First-principles data

1. InAl3O6 in R3, neutral Al vacancy (site 3 of 3), 40-atom cell, from the pure elements: DFT-PBEsol E_form 12.02 eV
2. Bi2Se in P-3m1, point defect V_Bi[0] (site 2 of 4), 36 atoms per supercell: DFT-r2SCAN average outward displacement of the defect's nearest neighbors 0.157 Å, maximum displacement of a host atom from its unrelaxed position 1.282 Å
3. CuZr2 in I4/mmm: DFT-PBEsol N(E) within ~0.2 eV of E_F 0.619 states/eV per atom, mean Fermi velocity ⟨v_F⟩ 4.089 10⁵ m/s
4. CsCl-type rubidium chloride, (110)-oriented surface, slab thickness = 8.2 Å: DFT-PBEsol surface formation energy 0.19 J/m2
5. V4Ta in C2/m, (110)-oriented surface, slab thickness = 8.1 Å: DFT-PBE N(E) within ~0.2 eV of E_F 1.473 states/eV per atom
6. Sn2Cu2AgNi3 in Cmmm: DFT-PBE enthalpy of formation -0.03 eV/atom
7. ordered ZnSe0.2Te0.8 in R3m: DFT-PBEsol calculated E_g 0.68 eV
8. TiNiSi2 in Pmn21: r²SCAN+rVV10 N(E) within ~0.2 eV of E_F 0.328 states/eV per atom
9. Ga3P2As in Cm, (010) surface, 11.7 Å film: DFT (LDA) electron affinity χ 4.41 eV
10. SnGeSi4O12 in C2: rigid-ion Morse (force field) VRH shear modulus G 23.41 GPa, E_VRH 55.67 GPa, highest zone-center phonon frequency of the computed cell 1039 cm-1, ΔE_mix vs. C2 GeSi2O6 and C2 SnSi2O6 6.655 meV atom⁻¹, Poisson's ratio from the Hill-averaged bulk and shear moduli 0.189, speed of sound (longitudinal, polycrystalline) 4.366 km s⁻¹
11. ordered Zr0.5Ti0.5C in R-3m, point defect Na_Zr, on 1 of 7 sublattice sites: DFT-PBEsol N(E) within ~0.4 eV of E_F 0.287 states/eV per atom
12. InLi3 in Fm-3m, (110)-oriented surface, slab thickness = 4.7 Å: DFT-r2SCAN (remark: doubtful) N(E) within ~0.2 eV of E_F 0.387 states/eV per atom